Computed values

We ran AM05 on Ag1 B1 Pt1 (P3̄m1, No. 164) (periodic 4/4 multilayer) (remark: doubtful: it includes the strain energy of another functional's geometry) and found that its formation energy from the elements is 0.25 eV/atom.